Computed values

Task: estimate the HSE result for interstitial chlorine in amorphous indium gallium zinc oxide (In:Ga:Zn = 5:1:6) (at a site where it rests at charge -1 as a chloride ion, with Cl bonded to Zn at 2.45 Å, Zn at 2.53 Å, In at 2.63 Å, In at 2.75 Å, Fermi level at the conduction band minimum, against ½Cl2) (remark: a learned potential made the glass; not checked against measurements; one site in one model).
Answer: defect formation energy, q = -1 -0.06 eV

Q: What does r²SCAN give for one added water molecule (whole or as two hydroxyls) in amorphous In-Ga-Zn oxide (In:Ga:Zn = 1:2:1) (at a site beside a void where it rests at charge 0 as two hydroxyls, with O bonded to Ga at 1.96 Å, Ga at 1.98 Å, and O bonded to In at 2.22 Å, In at 2.27 Å, In at 2.28 Å, Fermi level at the conduction band minimum, against water vapour) (remark: a learned potential made the glass; not checked against measurements, and a related check on crystals missed; without dispersion; one site in one model)?
A: The defect formation energy, q = 0 is -1.78 eV.

Task: estimate the r²SCAN result for Cu on In's site near the interface of amorphous HfO2 on amorphous In3GaZn2O8 (0.6 Å into the amorphous In3GaZn2O8 from interface 2, at a site bonded to 6 O, Fermi level at the VBM of amorphous In3GaZn2O8, against fcc Cu and tetragonal In) (remark: one site in one model; includes a wider rearrangement of the stack; a broken-symmetry spin state; not checked against measurements).
Answer: formation energy (q = +2) 3.85 eV

Q: What does r2SCAN+rVV10//rev-vdW-DF2 give for SiH2CH3 on CoSi(100) with mixed Co/Si termination and a Me-amd precoverage of 3.2 per nm² (1.56 nm² cell, Me-amd: N,N'-dimethylacetamidinate) (remark: the same calculation in rev-vdW-DF2 missed its lab check on clean surfaces; the layer has a lower arrangement that the search missed; the slab's lower magnetic state isn't used)?
A: The ΔE_form with CH4, SiH4 and H2 gases as the energy reference is -0.19 eV.

Task: estimate the optB88-vdW//rev-vdW-DF2 result for AlH(CH3) on Al-precovered (14.9 nm⁻²), Al-terminated RuAl(100) (slab area 1.07 × 10⁻¹⁴ cm² per cell) (remark: the same calculation in rev-vdW-DF2 missed its lab check on clean surfaces; the layer is metastable).
Answer: E_f relative to Al(s) and CH4(g) 0.07 eV and adsorption energy penalty vs. the clean surface (positive = weaker binding) 0.01 eV

Q: What does optB88-vdW//rev-vdW-DF2 give for atomic O on PF3-precovered Rh(111) (3.0 PF3/nm²) (slab area 1.01 × 10⁻¹⁴ cm² per cell) (remark: the same calculation in rev-vdW-DF2 missed its lab check on clean surfaces)?
A: The formation energy relative to H2O(g) and H2(g) is 0.21 eV and the adsorption energy penalty vs. the clean surface (positive = weaker binding) is 0.05 eV.

Task: estimate the rev-vdW-DF2 result for atomic H adsorbed on Ir(211) precovered with 2.2 hfac per nm² (1.82 nm² cell, hfac: hexafluoroacetylacetonate) (remark: this method missed its lab check on clean surfaces).
Answer: E_f [reference species: H2(g)] -0.58 eV

Task: estimate the HSE result for V_O containing one H in a-SnO2 (mean across sites, E_F at CBM, reservoirs ½O2 and ½H2) (remark: a learned potential made the glass; not checked against measurements; some of its traps are shallow in r2SCAN, and may ionise in a larger cell; at some sites another trap is over 1 eV lower).
Answer: defect formation energy, q = -1 4.23 eV

Task: estimate the r²SCAN result for the C vacancy near the interface of a SiO2 layer on 4H-SiC(11-20) (2.3 Å into the 4H-SiC from interface 1, at a site bonded to 4 Si, Fermi level at the VBM of 4H-SiC, against graphite) (remark: one site in one model; the carrier is trapped on other atoms nearby; involves a charge that breaks a bond of the interface's own; not checked against measurements).
Answer: formation energy (q = +1) 1.91 eV and formation energy (q = 0) 2.87 eV

Q: What does r2SCAN+rVV10//rev-vdW-DF2 give for Al(hfac) adsorbed on Al-terminated θ-CuAl2(001) precovered with 8.2 F per nm² (1.83 nm² cell, hfac: hexafluoroacetylacetonate) (remark: the same calculation in rev-vdW-DF2 missed its lab check on clean surfaces; the surface itself rearranges; may include a further rebuilding of the surface)?
A: The energy of formation from Al(s), H2O(g), CH4(g), HF(g) and H2(g) is 7.48 eV and the adsorption energy penalty vs. the clean surface (positive = weaker binding) is -0.08 eV.

Task: estimate the r2SCAN+rVV10//rev-vdW-DF2 result for a single C atom bound to the Al/Co-terminated CoAl(110) slab already bearing 6.6 O adatoms per nm² (slab area 0.91 × 10⁻¹⁴ cm² per cell) (remark: the same calculation in rev-vdW-DF2 missed its lab check on clean surfaces; the energy of spin polarization is rev-vdW-DF2's; the slab's lower magnetic state isn't used).
Answer: formation energy relative to CH4(g) and H2(g) 1.46 eV and adsorption energy penalty vs. the clean surface (positive = weaker binding) -0.04 eV

Q: What does r2SCAN+rVV10//rev-vdW-DF2 give for CF3C(O)CHC(CF2)OH adsorbate on Al/Cu-terminated η2-CuAl(001) slab (axes b < c < a) (remark: the same calculation in rev-vdW-DF2 missed its lab check; some starts fell apart, so it may be short-lived)?
A: The ΔE_form (ref. H2O(g), CH4(g), HF(g), H2(g)) is 8.17 eV.

Task: estimate the r²SCAN result for gallium on the aluminum site near the interface of a-Al2O3 on a-InGa3Zn2O8 (4.8 Å into the amorphous Al2O3 from interface 2, at a site bonded to 5 O, Fermi level at the VBM of amorphous InGa3Zn2O8, against α-Ga and fcc Al) (remark: one site in one model; not checked against measurements).
Answer: formation energy (q = 0) 2.89 eV

Q: What does r²SCAN give for one H sitting in an O vacancy of amorphous In-Sn oxide having In:Sn = 9:1 (mean across sites, E_F at CBM, reservoirs ½O2 and ½H2) (remark: a learned potential made the glass; not checked against measurements; some of its traps are shallow in r2SCAN, and may ionise in a larger cell; at some sites another trap is over 1 eV lower)?
A: The defect formation energy, q = -1 is 5.92 eV.

Q: What does r²SCAN give for interstitial H near the interface of SiO2 on Si(001) (0.5 Å into the Si from interface 1, bonded to 1 O at charge +1, bonded to 1 Si at charge -1, Fermi level at the VBM of Si, against H2 molecules) (remark: one site in one model; not checked against measurements)?
A: The formation energy (q = 0) is 1.27 eV.

Q: What does r²SCAN give for an O-vacancy defect near the HfO2(100) (orthorhombic)/SiO2 (amorphous) interface (0.4 Å into the orthorhombic HfO2 from interface 2, at a site bonded to 2 Hf, Fermi level at the VBM of orthorhombic HfO2, against O2 molecules) (remark: one site in one model; not checked against measurements)?
A: The formation energy (q = +2) is -0.96 eV, the formation energy (q = +1) is 2.89 eV, the formation energy (q = 0) is 6.72 eV, the formation energy (q = -1) is 11.27 eV and the formation energy (q = -2) is 15.63 eV.

Task: estimate the r²SCAN result for an As vacancy near the interface of pseudomorphic In0.5Ga0.5As on InP(001) (3.7 Å into the In0.5Ga0.5As from interface 1, at a site bonded to 2 Ga + 2 In, Fermi level at the VBM of In0.5Ga0.5As, against grey As) (remark: one site in one model; not converged with the cell's size; not checked against measurements).
Answer: formation energy (q = -1) 3.29 eV

Q: What does optB88-vdW//rev-vdW-DF2 give for CCHCHCO adsorbed on Pt(111) (remark: the same calculation in rev-vdW-DF2 missed its lab check)?
A: The ΔE_form with CH4, H2O and H2 gases as the energy reference is 4.64 eV.

Task: estimate the HISS result for the N_O substitutional defect near the Al2O3/GaN(0001) interface (1.8 Å into the amorphous Al2O3 from interface 2, the N face, (000-1), of GaN against Al2O3, at a site bonded to 3 Al, Fermi level at the VBM of GaN, against N2 molecules and O2 molecules) (remark: one site in one model; not checked against measurements).
Answer: formation energy (q = +1) 4.42 eV and formation energy (q = 0) 5.25 eV

Q: What does HISS give for a-InGaZnO4:O_i (at a site where it rests at charge 0 as a peroxide ion, with O bonded to Ga at 1.85 Å, In at 2.28 Å, In at 2.29 Å, and O bonded to Zn at 1.96 Å, In at 2.22 Å, Fermi level at the conduction band minimum, against ½O2) (remark: a learned potential made the glass; not checked against measurements, and a related check on crystals missed; one site in one model; a lower form exists)?
A: The defect formation energy, q = -2 is -1.84 eV.

Q: What does optB88-vdW//rev-vdW-DF2 give for CH2CHCH adsorbed on Ni-terminated δ-Ni2Si(100) (axes b < a < c) precovered with 11.5 Si per nm² (1.05 nm² cell) (remark: the same calculation in rev-vdW-DF2 missed its lab check on clean surfaces; the surface itself rearranges)?
A: The formation energy relative to CH4(g) and H2(g) is 2.08 eV and the adsorption energy penalty vs. the clean surface (positive = weaker binding) is -0.79 eV.

Task: estimate the RPBE//rev-vdW-DF2 result for N(CH3)2 adsorbate on Ni2Al3(10-11), Al-terminated (remark: the same calculation in rev-vdW-DF2 missed its lab check).
Answer: ΔE_form with CH4, NH3 and H2 gases as the energy reference 1.29 eV

Q: What does r²SCAN give for interstitial-type H defect near the boundary of non-crystalline Al2O3 on non-crystalline Si3N4 (2.3 Å from interface 2 in a-Si3N4, bonded to 1 N for q = +1 and to 1 Al + 1 Si for q = -1, E_F at the VBM of a-Si3N4, relative to H2 molecules) (remark: one site in one model; not checked against measurements)?
A: The formation energy (q = +1) is -1.24 eV.

Task: estimate the r2SCAN+rVV10//rev-vdW-DF2 result for CH2CHCH2 adsorbed on Al/Ir-terminated IrAl(110) precovered with 5.9 Al(CH3) per nm² (1.02 nm² cell) (remark: the same calculation in rev-vdW-DF2 missed its lab check on clean surfaces).
Answer: formation energy relative to CH4(g) and H2(g) 4.43 eV